Calculated properties

With transition-state theory on r2SCAN+rVV10 (no better than guessing on published processes), we obtain for the initial uptake of (cyclopentadienyl)tris(dimethylamido)hafnium after the inhibitor methanethiol (100 Pa; a layer with a one-molecule gap in each cell wherever it stays) on pristine Cu(111) compared to a-SiO2 with a surface OH density of 4.1 per nm² (10 Pa precursor partial pressure) (remark: this method missed its lab check on sticking probabilities; first steps on ideal surfaces, not a film's selectivity; one patch of a glass that a learned potential made; the slab has a lower form; this approach missed its lab check on selectivity) a log10 of the uptake rate on Cu(111) over that on SiO2 (150 °C) of -6.1.